{"compound": "monoclinic ordered Si0.5Ge0.5", "space_group": "Cm", "system": "substitutional Sb on the Ge site (next to 1 Ge and 3 Si), -1% equibiaxial strain in (10-10) ∥ cubic {211}, replacing 1 in every 27", "method": "PET-OMAD-S (machine-learned potential)", "energy of substitution [eV]": 0.82}
{"compound": "orthorhombic ordered Ga0.5Al0.5P0.5As0.5", "space_group": "Pmm2", "system": "substitutional Zn on the Ga site, 1-in-8 replacement", "method": "PET-MAD-S 1.6 (machine-learned potential)", "energy of substitution [eV]": 0.52}
{"compound": "rhombohedral GST-124", "space_group": "R-3m", "system": "substitutional Mg on the Sb site, 1-in-8 replacement", "method": "r²SCAN", "remark": "doubtful: it includes the strain energy of another functional's geometry", "energy of substitution [eV]": -1.40}
{"compound": "tetragonal ScBS3", "space_group": "I-4m2", "system": "substitutional Ge on the B site, 1-in-5 replacement", "method": "MACE-MPA-0 (machine-learned potential)", "energy of substitution [eV]": -0.87}
{"compound": "tetragonal InH2F", "space_group": "P4/mmm", "system": "substitutional O on the F site, 1-in-8 replacement", "method": "r²SCAN", "energy of substitution [eV]": 3.13}
{"compound": "monoclinic HfZr5N6", "space_group": "P2/m", "system": "substitutional O on the N site (site 2 of 4), 1-in-12 replacement", "method": "GGA-PBE", "remark": "doubtful: it includes the strain energy of another functional's geometry", "energy of substitution [eV]": -1.31}
{"compound": "orthorhombic ordered Cd0.5Mg0.5BrI", "space_group": "Pmm2", "system": "substitutional S on the I site (next to 2 Cd), 1-in-8 replacement", "method": "PET-OMat-S+D3(BJ) (machine-learned potential)", "energy of substitution [eV]": 1.73}
{"compound": "HfNI", "system": "S substituting for I in a sheet, 1 in 8", "method": "GGA-PBE", "remark": "doubtful", "energy of substitution [eV]": 0.56}
{"compound": "tetragonal Th2Ga", "space_group": "I4/mcm", "system": "substitutional Si on the Ga site, 1-in-8 replacement", "method": "PET-OMat-S (machine-learned potential)", "energy of substitution [eV]": -0.42}
{"compound": "cadmium dibromide", "system": "substitutional Ga on the Cd site in a sheet, 1-in-12 replacement", "method": "PET-OMat-S (machine-learned potential)", "energy of substitution [eV]": 1.13}
{"compound": "trigonal NiPtSi", "space_group": "P31m", "system": "substitutional In on the Si site (next to 6 Ni and 3 Pt), 1-in-9 replacement", "method": "r²SCAN+rVV10", "remark": "doubtful: it includes the strain energy of another functional's geometry", "energy of substitution [eV]": 1.12}
{"compound": "tetragonal PdPb2", "space_group": "I4/mcm", "system": "substitutional Cu on the Pd site, 1-in-8 replacement", "method": "GGA-PBE", "energy of substitution [eV]": 0.80}
{"compound": "trigonal ordered In0.75Ga0.25Se0.75S0.25", "space_group": "P3m1", "system": "substitutional Pb on the In site (site 1 of 3), at a (0001) biaxial strain of +3% (ordered structure's axes), site fraction 1/12", "method": "MACE-MPA-0+D3(BJ) (machine-learned potential)", "energy of substitution [eV]": 0.94}
{"compound": "hexagonal boron nitride", "space_group": "P-6m2", "system": "substitutional O on the N site (site 2 of 2), 1-in-18 replacement", "method": "r²SCAN+rVV10", "remark": "doubtful: it includes the strain energy of another functional's geometry", "energy of substitution [eV]": 1.80}
{"compound": "CdI2-type stannic selenide", "system": "substitutional I on the Se site, 1-in-18 replacement", "method": "r²SCAN", "remark": "doubtful: it includes the strain energy of another functional's geometry", "energy of substitution [eV]": 0.21}
{"compound": "CrSiTe3", "system": "Ag substituting for Cr in a sheet, 1 in 6", "method": "MACE-MPA-0 (machine-learned potential)", "energy of substitution [eV]": 0.74}
{"compound": "tetragonal diplatinum silicide", "space_group": "I4/mmm", "system": "substitutional Sb on the Si site, 1-in-8 replacement", "method": "GGA-PBE", "remark": "doubtful: it includes the strain energy of another functional's geometry", "energy of substitution [eV]": 2.34}
{"compound": "cubic ordered ZnTe0.25Se0.75", "space_group": "P-43m", "system": "substitutional P on the Te site, 1-in-4 replacement", "method": "SevenNet-l3i5 (machine-learned potential)", "energy of substitution [eV]": 0.68}
{"compound": "tetragonal Ta2Se8I", "space_group": "I422", "system": "substitutional Cl on the I site, 1-in-4 replacement", "method": "GGA-PBEsol", "remark": "doubtful: the cells may differ in a second way, such as a distortion that only some of them made, so their differences needn't come from the stated change", "energy of substitution [eV]": -0.17}
{"compound": "orthorhombic lithium metagermanate", "space_group": "Cmc21", "system": "substitutional Si on the Ge site, 1-in-6 replacement", "method": "r²SCAN", "energy of substitution [eV]": -3.57}
{"compound": "trigonal Sn3S5Se", "space_group": "P3m1", "system": "substitutional Cl on the S site (site 1 of 5), 1-in-20 replacement", "method": "PBE+D3(BJ)", "energy of substitution [eV]": -0.33}
{"compound": "fluorite-type cobalt disilicide", "system": "substitutional Ge on the Si site, 1-in-16 replacement", "method": "r²SCAN+SOC", "energy of substitution [eV]": 0.77}
{"compound": "trigonal WNbS2Se2", "space_group": "P3m1", "system": "substitutional Sb on the S site (next to 3 W), 1-in-8 replacement", "method": "r²SCAN+D3(BJ)+SOC", "remark": "doubtful: it includes the strain energy of another functional's geometry", "energy of substitution [eV]": 2.57}
{"compound": "CoNiCu2Al6", "space_group": "P3m1", "system": "Au substituting for Cu (next to 8 Al and 3 Co), 1 in 6", "method": "GGA-PBEsol", "energy of substitution [eV]": -0.24}